DFT results

| formula | symmetry | case | theory | VBM depth below vacuum [eV] |
|---|---|---|---|---|
| LaCN2F | - | slab cut parallel to the (110) plane, thickness: approx. 13 Å, indexing: ordered cell, substitution: Cl for outermost F | PBEsol | 6.24 |
| tetragonal Fr2VOF5(100) surface | I4mm | film 6.3 angstroms in thickness | HISS+SOC | 9.39 |
| beta-B2O3(010) surface | Cmc2_1 | film 4.6 angstroms in thickness | PBEsol | 7.78 |
| tetragonal NaLi2AgI4(100) surface | I-42m | film 9.9 angstroms in thickness | r2SCAN | 6.20 |